DFT results

We ran HSE06+D3(BJ) on Hf4Se7S (Pm) and found that its reciprocal of the direction-averaged inverse hole effective mass is 0.271 mₑ, its shear modulus (VRH average) is 25.97 GPa, its Young's modulus (Voigt–Reuss–Hill average) is 64.79 GPa, its Γ-point frequency of the computational cell's topmost phonon branch is 308.8 cm⁻¹, its excess enthalpy over a mechanical mixture of R3̄m HfS₂ and R3̄m HfSe₂ is 1.795 meV/atom and its isotropic Poisson ratio (VRH) is 0.247. When Al substituting for Ti in HfTiS2Se2 (P2/m) (1 in 4) is calculated with r2SCAN+D3(BJ), the electronic DOS in a window of about ±0.4 eV centered on the Fermi energy is 0.210 states/eV per atom.